Simulation summary

At the r2SCAN meta-GGA level, the (001) surface of CaCo4As2 (space group P42/mnm) (9.0 Å film) shows an E_surf of 1.49 J m⁻².
According to r²SCAN+rVV10, the (100) surface of SrV3O8 (space group C2/m) (8.6 Å film) (remark: doubtful: it includes the strain energy of another functional's geometry) has an E_surf of 1.25 J m⁻².
At the BLYP level, the (110) facet of Mn2PtPd (space group Pmmm) (8.9 Å film) (remark: not the ground state; doubtful: it includes the strain energy of another functional's geometry) shows an E_surf of 0.74 J m⁻².
At the optB88-vdW level, the (101) facet of SrRuGa (space group P4/nmm) (7.5 Å film) (remark: doubtful: it includes the strain energy of another functional's geometry) shows an E_surf of 1.07 J m⁻².
According to HSE06 hybrid DFT, the (110) surface of Sr2MgSn (space group Fm-3m) (17.0 Å film) (remark: doubtful: it includes the strain energy of another functional's geometry) has an E_surf of 0.56 J m⁻².
According to HSE06 hybrid DFT, the (100) surface of Zr4TiZn (space group Cmmm) (10.8 Å film) (remark: doubtful: it includes the strain energy of another functional's geometry) has an E_surf of 1.60 J m⁻².
At the DFT (PBEsol) level, the (101) surface of Ruddlesden-Popper Sr3Fe2O6 (space group I4/mmm) (11.2 Å film) (remark: not the ground state) shows an E_surf of 0.80 J m⁻².
According to DFT (PBEsol), the (100) facet of SrNi5P2 (space group Immm) (9.1 Å film) has an E_surf of 1.41 J m⁻².